[BEEF-vdW on rescaled rev-vdW-DF2 geometries] Cl(ads) on the Ti (0001) facet, chlorine coverage of 1.9 nm⁻², most stable position (remark: the same calculation in rev-vdW-DF2 missed its lab check on pure metals; magnetic, but relaxed without spin): Cl adsorption energy relative to gas-phase HCl − ½ H2, negative when exothermic = -2.72 eV
[rev-vdW-DF2] adatom of boron on the NiSi(010) surface terminated by a mixed nickel–silicon layer, lattice setting b < a < c, 1.7 × 10¹⁴ B atoms/cm², preferred site (remark: this method missed its lab check on pure metals): E_ad of B with μ_B = E(BH3) − (3/2) E(H2) (gas-phase molecules, negative if exothermic) = -0.45 eV
[r²SCAN+rVV10] clean GaAs(001) with α-type c(4×4) reconstruction, reaction As4(g) → As4* (adsorption of a growth species), 1.28 nm² simulation cell (remark: not checked against measurements): ΔE_ads (negative when energetically favorable) = -1.03 eV
[RPBE//r²SCAN+rVV10] clean InAs(001)-β2(2×4), reaction P2(g) → P2* (adsorption of a growth species), 2.96 nm² cell (remark: not checked against measurements): ΔE_ads (negative when energetically favorable) = -0.28 eV
[r²SCAN+rVV10] one Ar atom on free-standing pristine monolayer 1H-WSe2 (remark: r2SCAN+rVV10 missed its lab check on the few such cases measured): physical adsorption energy (negative = energetically favorable) = -0.096 eV
[ωB97M-V//r²SCAN+rVV10] clean GaSb (110) facet, reaction InCl(g) → InCl* (adsorption of a growth species), 1.58 nm² simulation cell (remark: not checked against measurements): ΔE_ads (negative when energetically favorable) = -1.39 eV
[rev-vdW-DF2] atomic Cl on the Si-terminated hexagonal MoSi2(10-11) surface, chlorine coverage of 1.4 nm⁻², most stable position (remark: this method missed its lab check on pure metals): Cl adsorption energy relative to gas-phase HCl − ½ H2, negative when exothermic = -1.31 eV
[BEEF-vdW on rescaled rev-vdW-DF2 geometries] atomic Si on the Nb(110) surface, 1.6 Si atoms/nm², most stable site (remark: the same calculation in rev-vdW-DF2 missed its lab check on pure metals): E_ads(Si) with μ_Si from bulk Si, negative if exothermic = -0.41 eV